How well do first-principles methods describe NiAs-type AlAs (P63/mmc)?

Bulk modulus
- calculated, PET-OMAD-S (machine-learned potential): 83.23 GPa
- calculated, r2SCAN: 93.06 GPa
- calculated, r²SCAN+rVV10: 95 GPa
- calculated, LDA: 93.34 GPa
- calculated, MACE-MPA-0 (machine-learned potential): 81.24 GPa
- calculated, PET-MAD-S 1.6 (machine-learned potential): 89.82 GPa
- calculated, PBEsol: 90.25 GPa
- calculated, PBE: 82.99 GPa
- calculated, PBE+D3(BJ): 90.65 GPa
- calculated, BLYP: 65.12 GPa
- measured: 73 GPa (NiAs type, high-pressure phase, extrapolated to zero pressure, EDXD)